compound, space group, theory, remark, CBM effective mass [m_e]
SnPtO4, Cmmm, DFT (r2SCAN), doubtful: the gap is so narrow that the bands may be inverted, 0.29